DFT results

We ran HSE06, of the electrons alone, at long wavelengths on Sb4B2O9 (Pmmn, orthorhombic) and found that its birefringence is 0.185 and its refractive index is 1.642. When V2O5 (P42/mbc) is calculated with r²SCAN+U, of the electrons alone, at long wavelengths, the birefringence is 0.229 and the refractive index is 2.156. Experimentally, V2O5 (Pmmn) has a refractive index of 2.42. When calcium metagermanate wollastonite is calculated with r²SCANh, of the electrons alone, at long wavelengths, the birefringence is 0.025 and the refractive index is 1.689. When hexagonal gadolinium(III) oxide is calculated with HSE06, on the structure from r²SCAN, of the electrons alone, at long wavelengths, the birefringence is 0.041 and the refractive index is 2.034. Experimentally, Gd2O3 (Ia-3) has a refractive index of 1.96 (single crystal, median index).